First-principles data

Rh in Fm-3m, (111) cleavage through a layer of substitutional Cu on Rh sites, 4.0 Cu per nm² or 1 per 4 primitive cells of the plane, neutral cell, cut between atomic planes 2.19 Å apart by DFT-r2SCAN (remark: not checked against measurements; r2SCAN probably overstates the clean faces' magnetism) => change in unrelaxed cleavage energy per Cu atom with respect to the pristine crystal -0.35 eV, σ_max of the rigid traction–separation curve 32.6 GPa, relative change in cohesive strength (peak traction) vs. the pure crystal -5.7 %